r2SCAN+rVV10 run on C7H11N3O3 (space group P-1) finished: average QTAIM atomic volume of C = 8.2 Å³, average QTAIM atomic volume of H = 5.8 Å³, average QTAIM atomic volume of O = 15.9 Å³, average QTAIM atomic volume of N = 11.5 Å³
r2SCAN run on ScZr2Pt9 (space group P4/mmm) finished: average QTAIM atomic volume of Sc = 9.2 Å³, average QTAIM atomic volume of Zr = 11.4 Å³, average QTAIM atomic volume of Pt = 17.9 Å³
r2SCAN run on EuMoON2 (space group P1) finished: average QTAIM atomic volume of Eu = 16.1 Å³, average QTAIM atomic volume of Mo = 9.6 Å³, average QTAIM atomic volume of O = 11.9 Å³, average QTAIM atomic volume of N = 12.5 Å³
r2SCAN run on Y3Mg3Pd2Au (space group P-62m) finished: average QTAIM atomic volume of Y = 17.4 Å³, average QTAIM atomic volume of Mg = 8.0 Å³, average QTAIM atomic volume of Pd = 38.5 Å³, average QTAIM atomic volume of Au = 44.4 Å³
r2SCAN+U run on CoFeO(PO4) (space group Pnma) finished: average QTAIM atomic volume of Co = 9.5 Å³, average QTAIM atomic volume of Fe = 7.8 Å³, average QTAIM atomic volume of P = 2.7 Å³, average QTAIM atomic volume of O = 13.5 Å³
r2SCAN run on Ca3In11 (space group Immm) finished: average QTAIM atomic volume of Ca = 16.6 Å³, average QTAIM atomic volume of In = 29.9 Å³
r2SCAN run on BaPd2SnSb (space group P4/nmm) finished: average QTAIM atomic volume of Ba = 26.2 Å³, average QTAIM atomic volume of Pd = 23.4 Å³, average QTAIM atomic volume of Sn = 24.6 Å³, average QTAIM atomic volume of Sb = 26.1 Å³
r2SCAN run on Cu15Zn4In (space group P4/mmm) finished: average QTAIM atomic volume of Cu = 12.2 Å³, average QTAIM atomic volume of Zn = 11.8 Å³, average QTAIM atomic volume of In = 15.7 Å³
r2SCAN run on Rb2BaOs2O7 (space group I4/mmm) finished: average QTAIM atomic volume of Rb = 23.4 Å³, average QTAIM atomic volume of Ba = 19.8 Å³, average QTAIM atomic volume of Os = 10.8 Å³, average QTAIM atomic volume of O = 12.4 Å³
r2SCAN+rVV10 run on CsHoCdTe3 (space group Cmcm) finished: average QTAIM atomic volume of Cs = 39.2 Å³, average QTAIM atomic volume of Ho = 17.5 Å³, average QTAIM atomic volume of Cd = 22.0 Å³, average QTAIM atomic volume of Te = 47.0 Å³
r2SCAN+rVV10 run on NaCaBrCl2 (space group P21/m) finished: average QTAIM atomic volume of Na = 10.2 Å³, average QTAIM atomic volume of Ca = 13.7 Å³, average QTAIM atomic volume of Br = 39.5 Å³, average QTAIM atomic volume of Cl = 35.8 Å³
r2SCAN run on Sc3FeZn2 (space group P4/mmm) finished: average QTAIM atomic volume of Sc = 12.0 Å³, average QTAIM atomic volume of Fe = 23.0 Å³, average QTAIM atomic volume of Zn = 24.1 Å³
r2SCAN run on UMn2Al10 (space group Cmcm) finished: average QTAIM atomic volume of U = 22.6 Å³, average QTAIM atomic volume of Mn = 21.0 Å³, average QTAIM atomic volume of Al = 14.4 Å³
r2SCAN+U run on Cu2Mn3V(PO4)6 (space group P1) finished: average QTAIM atomic volume of Cu = 10.8 Å³, average QTAIM atomic volume of Mn = 7.5 Å³, average QTAIM atomic volume of V = 6.8 Å³, average QTAIM atomic volume of P = 2.8 Å³, average QTAIM atomic volume of O = 14.8 Å³
r2SCAN run on Ti4Nb3Mo4 (space group C2/m) finished: average QTAIM atomic volume of Ti = 11.6 Å³, average QTAIM atomic volume of Nb = 17.3 Å³, average QTAIM atomic volume of Mo = 20.9 Å³
r2SCAN run on ordered Ba0.5Sr0.5In (space group Pmm2) finished: average QTAIM atomic volume of Ba = 30.3 Å³, average QTAIM atomic volume of Sr = 23.0 Å³, average QTAIM atomic volume of In = 44.1 Å³
r2SCAN run on ordered Zr0.25Ti0.75Zn2 (space group P3m1) finished: average QTAIM atomic volume of Zr = 16.0 Å³, average QTAIM atomic volume of Ti = 13.1 Å³, average QTAIM atomic volume of Zn = 15.9 Å³
r2SCAN run on Nb2Cr3Mn (space group P63/mmc) finished: average QTAIM atomic volume of Nb = 15.2 Å³, average QTAIM atomic volume of Cr = 13.2 Å³, average QTAIM atomic volume of Mn = 13.8 Å³
r2SCAN run on NiTa8Se8 (space group Pnma) finished: average QTAIM atomic volume of Ni = 14.7 Å³, average QTAIM atomic volume of Ta = 15.1 Å³, average QTAIM atomic volume of Se = 24.9 Å³
r2SCAN run on LiInS2 (space group Pna21) finished: average QTAIM atomic volume of Li = 3.7 Å³, average QTAIM atomic volume of In = 18.9 Å³, average QTAIM atomic volume of S = 34.5 Å³
r2SCAN run on SrAgZn (space group P-6m2) finished: average QTAIM atomic volume of Sr = 20.8 Å³, average QTAIM atomic volume of Ag = 31.3 Å³, average QTAIM atomic volume of Zn = 25.7 Å³
r2SCAN+rVV10 run on CdZnTeSe (space group I212121) finished: average QTAIM atomic volume of Cd = 23.0 Å³, average QTAIM atomic volume of Zn = 15.8 Å³, average QTAIM atomic volume of Te = 40.3 Å³, average QTAIM atomic volume of Se = 33.3 Å³
r2SCAN+rVV10 run on CsAgPb2Cl6 (space group P1) finished: average QTAIM atomic volume of Cs = 39.1 Å³, average QTAIM atomic volume of Ag = 23.0 Å³, average QTAIM atomic volume of Pb = 24.6 Å³, average QTAIM atomic volume of Cl = 32.6 Å³
r2SCAN+rVV10 run on OsSe2Cl12 (space group Fdd2) finished: average QTAIM atomic volume of Os = 13.6 Å³, average QTAIM atomic volume of Se = 14.5 Å³, average QTAIM atomic volume of Cl = 27.8 Å³